First-principles data

r2SCAN+rVV10 run on hydroxylated monoclinic ZrO2(-111) with 4.5 bridging OH nm⁻², MoCl5 adsorbed on a full inhibitor layer of butanethiol (bound by BuSH + OH* → C4H9S* + H2O; 3.0 per nm²), less one molecule per cell,, 1.33 nm² periodic slab model finished: minimum interatomic distance between Cl of the adsorbed molecule and Zr of the substrate surface = 2.78 angstrom, minimum Mo(molecule)–S(inhibitor) distance = 2.36 angstrom, Mo height of the precursor above the pristine layer's top heavy atom = -1.6 angstrom, net Bader charge of the adsorbed molecule = -0.49 e
r2SCAN+rVV10 run on a-SiO2 (1.4 free OH nm⁻²), etch step (*O)3SiF + HCl(g) → (*O)2SiClF + *OH (HCl breaking the Si-O back bond), cleavage of the 1.65 Å bond of the Si initially coordinated by F at 1.58 Å and O at 1.63, 1.63 and 1.65 Å, cell area 1.45 nm² (remark: one patch of a glass that a learned potential made; one site of one small amorphous model; other bonds change too; the surface is metastable, as it has a lower form) finished: product Si-Cl bond length (new bond) = 2.03 angstrom, product O-H bond length (new bond) = 0.96 angstrom
transition-state theory on HSE06-D3(BJ)//r2SCAN+rVV10 run on bare AlN(10-10), etch step CH3F(g) → CH3 (on 1 N) + F (on 1 Al) (CH3F breaking its C-F bond), 0.93 nm² cell (remark: not checked against measurements) finished: log10 of the reaction rate per free site in s⁻¹ from the gas phase at 1 Torr and 250 °C = 0.4, log10 of the reaction rate per free site in s⁻¹ from the gas phase at 1 Torr and 600 °C = 1.5, log10 of the rate constant in s⁻¹ for passage from the adsorbed state through the TS at 25 °C = -5.3, log10 of the rate constant in s⁻¹ for passage from the adsorbed state through the TS at 250 °C = 2.4, log10 of the rate constant in s⁻¹ for passage from the adsorbed state through the TS at 600 °C = 6.5
LAK on r2SCAN geometries run on amorphous In-Ga-Zn oxide (In:Ga:Zn = 2:1:2), H atom (neighbours Zn at 1.70 Å (which has 4 O); nearest O at 2.32 and 2.50 Å) with the most spin in its sphere at interstitial H (charge 0; as H on metal; nearest metals Zn at 1.7 Å, Zn at 2.8 Å, Ga at 2.9 Å, In at 3.2 Å and In at 3.3 Å) (remark: a learned potential made the glass; the structure isn't a minimum in HSE06; this form is never the stable one in HSE06) finished: site-projected s spin magnetisation (PAW sphere) = 0.255 electrons